{"compound": "Cu2(bicyclopentanedicarboxylate)(fumarate)(dabco)", "method": "PBE-D4", "binding of CF4 [kJ/mol]": 19.6, "binding of NF3 [kJ/mol]": 17.9, "largest sphere that fits [Å]": 6.82, "largest sphere that passes [Å]": 3.5}